| compound | space group | case | theory | remark | result |
|---|---|---|---|---|---|
| wurtzite gallium(III) nitride | - | (Be_Ga + F_N) complex, charge -1, C1 but nearly Cs symmetry, local vibrational mode: the 2nd highest of 4, in a phonon gap | r2SCAN meta-GGA | - | proportion of the vibrational mode's kinetic energy localised on the beryllium of the defect 0.27; kinetic energy distribution (KED) fraction for the more strongly contributing of 2 N atoms located 1.75 Å from the defect Be 0.25; mode kinetic energy fraction on N at 1.75 Å from the defect Be atom (lower value of 2 such neighbors) 0.23; squared amplitude of the normalised mass-weighted eigenvector on one N atom at a distance of 1.83 Å from the defect Be 0.04; angle of the mode eigenvector to the crystallographic c axis at the defect's beryllium atom 88 deg |
| polar orthorhombic hafnium dioxide | Pca21 | (C_O + H_i) complex, charge +3, at a 3-fold site of O, C1 symmetry, local vibrational mode: the 4th highest of 5, mainly a stretch of O-C | r2SCAN meta-GGA | - | proportion of the vibrational mode's kinetic energy localised on the carbon of the defect 0.61; squared amplitude of the normalised mass-weighted eigenvector on one O atom at a distance of 1.44 Å from the defect C 0.30; squared amplitude of the normalised mass-weighted eigenvector on one O atom at a distance of 1.46 Å from the defect C 0.07 |
| zinc-blende indium(III) phosphide | - | (Cd_In + P_In) complex, charge -1, C1 symmetry, local vibrational mode: the 2nd highest of 10 | r2SCAN meta-GGA | - | proportion of the vibrational mode's kinetic energy localised on the phosphorus of the defect 0.51; proportion of the vibrational mode's kinetic energy localised on one phosphorus atom 2.26 Å from the defect's phosphorus 0.18; proportion of the vibrational mode's kinetic energy localised on one phosphorus atom 2.28 Å from the defect's phosphorus 0.18; proportion of the vibrational mode's kinetic energy localised on one phosphorus atom 2.23 Å from the defect's phosphorus 0.09; angular deviation from ⟨110⟩ of the motion of the phosphorus atom in the defect 19 deg |
| sphalerite-type cadmium telluride | - | (V_Cd + H_i) complex, charge +1, Cs symmetry, local vibrational mode: the 3rd highest of 3 found about its light atoms, a bend or wag of H across its bond to Te | r2SCAN meta-GGA | - | proportion of the vibrational mode's kinetic energy localised on the hydrogen of the defect 0.98; angular deviation from ⟨111⟩ of the motion of the hydrogen atom in the defect 22 deg |
| BN | F-43m | C on B's site next to interstitial H, charge 0, C3v symmetry, local vibrational mode: the 2nd highest of 2, a bend or wag of H across its bonds to C and N, 2-fold degenerate | r2SCAN meta-GGA | - | proportion of the vibrational mode's kinetic energy localised on the hydrogen of the defect 0.91; proportion of the vibrational mode's kinetic energy localised on the carbon of the defect 0.02 |
| wurtzite zinc(II) oxide | P63mc | (Ag_Zn + Al_Zn) complex, charge +1, C1 symmetry, local vibrational mode: the 8th highest of 8, in a phonon gap | r2SCAN meta-GGA | - | squared amplitude of the normalised mass-weighted eigenvector on one O atom at a distance of 1.75 Å from the defect Al 0.31; proportion of the vibrational mode's kinetic energy localised on the aluminum of the defect 0.19; mode KE fraction on one nearby Zn 0.11; squared amplitude of the normalised mass-weighted eigenvector on one O atom at a distance of 1.79 Å from the defect Al 0.09; squared amplitude of the normalised mass-weighted eigenvector on one O atom at a distance of 1.80 Å from the defect Al 0.02; mode KE fraction on one nearby Ag 0.02 |
| germanium-I | - | (Sb_Ge + Si_Ge) complex, at the measured lattice, charge +1, C3v symmetry, local vibrational mode: the 2nd highest of 2, mainly a stretch of Sb-Si | r2SCAN meta-GGA | - | proportion of the vibrational mode's kinetic energy localised on the silicon of the defect 0.84; fraction of the mode's kinetic energy on a Sb atom 2.58 Å from the defect's Si atom 0.08; largest single-atom fractional contribution to the mode kinetic energy among the 3 Ge neighbors 2.40 Å away from the Si of the defect 0.02; mode KE fraction on one Ge at 2.40 Å from defect Si (2nd highest of 3 values) 0.02; kinetic energy fraction of the mode localised on the 3rd largest contributor of the 3 Ge neighbours at 2.40 Å from the defect Si 0.02; angular deviation from ⟨111⟩ of the motion of the silicon atom in the defect 0 deg |
| sinoite (disilicon dinitride oxide) | - | (B_Si + O_N) complex, charge 0, C1 symmetry, local vibrational mode: the highest of 2, mainly a stretch of O-B | r2SCAN meta-GGA | may lie within the host's longitudinal optical band | proportion of the vibrational mode's kinetic energy localised on the boron of the defect 0.45; squared amplitude of the normalised mass-weighted eigenvector on one O atom at a distance of 1.38 Å from the defect B 0.26; squared amplitude of the normalised mass-weighted eigenvector on one N atom at a distance of 1.48 Å from the defect B 0.02 |
| HfSiO4 (hafnium orthosilicate) | I41/amd | (B_Si + P_Si) complex, charge 0, Cs symmetry, local vibrational mode: the 3rd highest of 6, in a phonon gap | r2SCAN meta-GGA | - | proportion of the vibrational mode's kinetic energy localised on the boron of the defect 0.78; squared amplitude of the normalised mass-weighted eigenvector on one O atom at a distance of 1.51 Å from the defect B 0.02; angle of the mode eigenvector to the crystallographic c axis at the defect's boron atom 10 deg |
| ZnTe (zinc telluride) | F-43m | (P_Te + V_Te) complex, charge +1, Cs symmetry, local vibrational mode: the highest of 4, mainly a stretch of Zn-P | r2SCAN meta-GGA | - | proportion of the vibrational mode's kinetic energy localised on the phosphorus of the defect 0.79; fraction of the mode's kinetic energy on a Zn atom 2.27 Å from the defect's P atom 0.16; greater of the fractional contributions to the mode kinetic energy from the 2 Zn neighbours 2.32 Å away from the P of the defect 0.02; squared amplitude of the normalised mass-weighted eigenvector on a Zn atom 2.32 Å from the defect P, smaller of 2 such values 0.02; angular deviation from ⟨100⟩ of the motion of the phosphorus atom in the defect 21 deg |
| zinc-blende gallium(III) arsenide | - | (Si_Ga + V_Ga) complex, charge -2, Cs symmetry, local vibrational mode: the 2nd highest of 3 | r2SCAN meta-GGA | - | proportion of the vibrational mode's kinetic energy localised on the silicon of the defect 0.81; squared amplitude of the normalised mass-weighted eigenvector on one As atom at a distance of 2.40 Å from the defect Si 0.06; kinetic energy distribution (KED) fraction for the more strongly contributing of 2 As atoms located 2.42 Å from the defect Si 0.05; mode kinetic energy fraction on As at 2.42 Å from the defect Si atom (lower value of 2 such neighbors) 0.05; angular deviation from ⟨100⟩ of the motion of the silicon atom in the defect 8 deg |
| tetragonal strontium titanium oxide | - | (V_O + H_i) complex, charge +1, Cs but nearly C2v symmetry, local vibrational mode: the 3rd highest of 3, a bend or wag of H across its bonds to Ti and Ti | r2SCAN meta-GGA | the perfect host has unstable modes in r2SCAN; the H fills the vacancy; may lie within the host's longitudinal optical band | proportion of the vibrational mode's kinetic energy localised on the hydrogen of the defect 0.93; angle of the mode eigenvector to the crystallographic c axis at the defect's hydrogen atom 79 deg |